DFT results

Q: What does DFT (r2SCAN) give for the (20-1) surface plane of RhIr5B4 (C2/m) (IrB termination above Ir and, on the other side, Rh termination above IrB)?
A: The mean surface energy is 2.78 J/m² and the mean tensile surface stress averaged over directions is 3.2 N/m.

Q: What does hybrid DFT (HSE06) give for a defect pair of a N dopant on an O site and a Si dopant on a Ga site in beta-Ga2O3 (remark: the host may rearrange around N_O–Si_Ga(+6); N_O–Si_Ga(+6) may not be converged)?
A: The binding energy (positive if they attract) (N_O(+4) + Si_Ga(+1) + h⁺ → N_O–Si_Ga(+6)) is -1.36 eV.

Q: What does hybrid DFT (HSE06) give for BiPaS4 (C2/m)?
A: The theoretical layer band gap is 2.51 eV.

Task: estimate the DD-RSH-CAM result for a Cr dopant on an Al site in ordered Sr2.5Ca0.5AlO4F (Fmm2).
Answer: transition level above valence band (+3/+2) 0.21 eV, transition level below conduction band (+3/+2) 7.60 eV, transition level above valence band (+2/+1) 1.36 eV, transition level below conduction band (+2/+1) 6.45 eV, transition level above valence band (+1/0) 3.53 eV and transition level below conduction band (+1/0) 4.28 eV